Computed values

In4Ga2AlAs7 (Cm), neutral As vacancy (site 1 of 7), 42-atom cell, from the pure elements / r2SCAN meta-GGA / defect formation energy: 2.73 eV
Ti6CuZn (P4/mmm), V_Cu (q = 0), 32-atom supercell, elemental reference states / HSE06 hybrid DFT (remark: doubtful: it includes the strain energy of another functional's geometry) / defect formation energy: 2.75 eV
Y3AuAl3Si2 (P31m), Si_i (q = 0), 27-atom supercell, elemental reference states / PET-OMat-S (machine-learned potential) / defect formation energy: 3.02 eV
MoRh7 (Fm-3m), neutral Mo-on-Rh antisite (next to 2 Mo and 10 Rh), 32-atom cell, Rh-rich / PET-OMAD-S (machine-learned potential) / defect formation energy: 0.54 eV
Hg2Zn2S3Se (Cm), S_i (q = 0), 32-atom supercell, elemental reference states / vdW-DF3-opt2 (remark: doubtful: it includes the strain energy of another functional's geometry) / defect formation energy: 1.31 eV
ordered In0.4Ga0.6As (Cm), Ga_i (q = 0), 30-atom supercell, elemental reference states / DFT (PBEsol) / defect formation energy: 2.13 eV
Ni2AuGa (P4/mmm), Au_Ni (q = 0), 32-atom supercell, elemental reference states / HSE06 hybrid DFT (remark: doubtful: it includes the strain energy of another functional's geometry) / defect formation energy: 0.43 eV
Cd8S3Se3Te2 (Pm), Se_S (q = 0) (site 1 of 2), 32-atom supercell, elemental reference states / r²SCAN+rVV10 (remark: doubtful: it includes the strain energy of another functional's geometry) / defect formation energy: 0.18 eV
Ta4Ga2N (Pbam), V_Ta (q = 0) (15-fold site), 28-atom supercell, elemental reference states / vdW-DF-C09 (remark: doubtful: it includes the strain energy of another functional's geometry) / defect formation energy: 2.76 eV
Rb4K2Fe2O5 (Cm), neutral O vacancy (site 3 of 3), 26-atom cell, from the pure elements / r²SCAN+rVV10 / defect formation energy: 5.27 eV
V6PtNi (Pm-3), neutral Pt vacancy, 32-atom cell, from the pure elements / vdW-DF2 (remark: doubtful: it includes the strain energy of another functional's geometry) / defect formation energy: 2.97 eV
Nb10Sn7 (P-31m), Nb_i (q = 0), 34-site supercell, μ_Sn at the Sn-rich limit / HSE06 hybrid DFT (remark: doubtful: it includes the strain energy of another functional's geometry) / defect formation energy: 0.18 eV
Ba3GaO5 (I4/mcm), neutral Ga vacancy, 36-atom cell, from the pure elements / r²SCAN+rVV10 / defect formation energy: 6.12 eV
ZrFe4Al8 (C2/m), Zr_Al (q = 0) (14-fold site), 26-atom supercell, elemental reference states / PET-OMat-S (machine-learned potential) / defect formation energy: 0.31 eV
InAl4P2As3 (I-4m2), P_Al (q = 0) (site 2 of 2), 30-atom supercell, elemental reference states / SCAN+rVV10 (remark: doubtful: it includes the strain energy of another functional's geometry) / defect formation energy: 3.28 eV
LiAg3I4 (I-42m), I_i (q = 0), 32-atom supercell, elemental reference states / optB88-vdW (remark: doubtful: it includes the strain energy of another functional's geometry) / defect formation energy: 0.80 eV
SrMgAgAl2 (Imm2), neutral Mg-on-Sr antisite, 25-atom cell, from the pure elements / PET-OMat-S (machine-learned potential) / defect formation energy: 1.44 eV
CaMg3Bi3 (R-3), neutral Mg vacancy, 28-atom cell, from the pure elements / r2SCAN meta-GGA (remark: doubtful: it includes the strain energy of another functional's geometry) / defect formation energy: 1.46 eV
Mn2AuN (R-3m), V_N (q = 0), 28-atom supercell, elemental reference states / MACE-MPA-0 (machine-learned potential) / defect formation energy: 1.21 eV
Sc4AuGa3 (Pmm2), Ga_Sc (q = 0) (next to 2 Au and 5 Ga), 32-atom supercell, elemental reference states / HSE06 hybrid DFT (remark: doubtful: it includes the strain energy of another functional's geometry) / defect formation energy: 1.46 eV
ScZrSnC (P-3m1), V_Sn (q = 0), 32-atom supercell, elemental reference states / PET-OMat-S (machine-learned potential) / defect formation energy: 1.95 eV
BaZn2Al (R3m), Al_Zn (q = 0) (site 1 of 2), 32-atom supercell, elemental reference states / PET-MAD-S 1.6 (machine-learned potential) / defect formation energy: 0.00 eV
Pd7Ge (Fm-3m), neutral Pd vacancy (next to 12 Pd), 32-atom cell, Pd-rich / r2SCAN meta-GGA / defect formation energy: 1.19 eV
Zr3WN6 (Cmc21), Ar_i (q = 0), 40-atom supercell, elemental reference states / DFT (PBEsol) / defect formation energy: 7.20 eV